First-principles data

We ran HSE06 on Cs2CrF5 (P4/mmm) and found that its net magnetization is 0.00 μB/atom.